Calculated properties

[r2SCAN+D4+SOC] rhombohedral ordered AlP₀.₂Sb₀.₈ in R3m, no. 160 (remark: doubtful: it includes the strain energy of another functional's geometry): heat of formation = -0.28 eV/atom
[HSE06 hybrid DFT] tetragonal intermetallic RuCu₂Al₃ in P4/mmm, no. 123 (remark: doubtful: it includes the strain energy of another functional's geometry): heat of formation = -0.52 eV/atom
[r2SCAN meta-GGA] cubic Mn₃V₉Si₄ (manganese vanadium silicide) in Pm3̄m, no. 221 (remark: doubtful): heat of formation = -0.22 eV/atom
[r2SCAN+SOC] orthorhombic Ti₄GaN₂ (titanium gallium nitride) in Cmcm, no. 63 (remark: doubtful: it includes the strain energy of another functional's geometry): heat of formation = -1.38 eV/atom